Formula & Case & Theory & Remark & Gibbs energy of the second intermediate relative to the separated reactants (adduct, 25 °C) [kJ/mol] \\
\hline
aqueous cleavage of the Si-O bond of Si-OH at a corner of the cage Si4O6, whose other corners bear H (a cluster model of SiO2) by water (helped by H3PO4) & 3 further explicit waters, etchant at 1 mol/L, associative path & ωB97M-V/SMD//B3LYP-D4 & this method missed its lab check; a structure keeps a stray imaginary mode & 58.9 \\